Computed values

hexagonal WMoSe4 in P-6m2, hexagonal, S on the Se site (next to 3 W), site fraction 1/16 | PBE+D3(BJ) | lattice constant a: 3.269 Å | lattice constant c: 12.74 Å | mean distance from the doped site to its 3 nearest neighbours: 2.411 Å | change in volume per atom: -0.707 %
orthorhombic TiGeO4 in Cmmm, orthorhombic | SevenNet-0+D3(BJ) (machine-learned potential) | energy of formation: -2.43 eV/atom